Simulation summary

At the transition-state theory on PBE0-D3(BJ) level, the gas-phase reaction ZnH(OEt) → Zn + EtOH (remark: not checked against measurements) shows a log10 of the high-pressure-limit unimolecular rate constant k∞ in s⁻¹ at 200 °C of -14.5, a log10 of the high-pressure-limit unimolecular rate constant k∞ in s⁻¹ at 300 °C of -9.6 and a log10 of the high-pressure-limit unimolecular rate constant k∞ in s⁻¹ at 400 °C of -6.1. According to transition-state theory on ωB97M(2)//PBE0-D3(BJ), the gas-phase reaction GaCl2(NHiPr) → GaCl2(NH2) + propene (remark: not checked against measurements; the program warned about an electronic state) has a log10 of the high-pressure-limit unimolecular rate constant k∞ in s⁻¹ at 200 °C of -22.5, a log10 of the high-pressure-limit unimolecular rate constant k∞ in s⁻¹ at 300 °C of -16.2 and a log10 of the high-pressure-limit unimolecular rate constant k∞ in s⁻¹ at 400 °C of -11.8. According to transition-state theory on r2SCAN-D4//PBE0-D3(BJ), the gas-phase reaction Zn(NiPr2)2 → ZnH(NiPr2) + iPrN=CMe2 (remark: not checked against measurements) has a log10 of the high-pressure-limit unimolecular rate constant k∞ in s⁻¹ at 200 °C of -4.6, a log10 of the high-pressure-limit unimolecular rate constant k∞ in s⁻¹ at 300 °C of -1.4 and a log10 of the high-pressure-limit unimolecular rate constant k∞ in s⁻¹ at 400 °C of 0.8. According to transition-state theory on ωB97M-V//PBE0-D3(BJ), the gas-phase reaction Si(NMe2)3(StBu) → Si(NMe2)3(SH) + Me2C=CH2 (remark: not checked against measurements) has a log10 of the high-pressure-limit unimolecular rate constant k∞ in s⁻¹ at 200 °C of -10.6, a log10 of the high-pressure-limit unimolecular rate constant k∞ in s⁻¹ at 300 °C of -6.3 and a log10 of the high-pressure-limit unimolecular rate constant k∞ in s⁻¹ at 400 °C of -3.3.